Simulation summary

With r²SCAN+U with independent particles and r²SCAN+U's gap, at 589 nm, we obtain for BaCuV2O7 (Pnma) a birefringence Δn at 589 nm for a photon energy below the direct gap of 0.130 and a n at 589 nm (for ħω < direct Eg) of 2.29.

Calculations on ordered Mg0.5Cd0.5Te (P-4m2) with r²SCAN+rVV10 with independent particles and HSE06's gap, at 589 nm yield a birefringence Δn at 589 nm for a photon energy below the direct gap of 0.008 and a n at 589 nm (for ħω < direct Eg) of 2.69.